Simulation summary

Calculations on monoclinic Pd8SnSb2 in C2/m with r²SCAN yield a Drude plasma frequency of 4.70 eV, an RMS Fermi velocity of 6.22 ×10⁵ m/s, a figure of merit ρ0λ of 14.6 ×10⁻¹⁶ Ω m², a ħω_p,min of 4.05 eV, a maximum Drude plasma frequency of 5.08 eV and an electrical resistivity times electron mean free path (ρ·λ) for transport along the best axis of 12.9 ×10⁻¹⁶ Ω m².